[rev-vdW-DF2] orthorhombic Ge2SeTe (Pmn21), under biaxial strain of +1.2% in the (010) plane: volume = 26.5 Å³/atom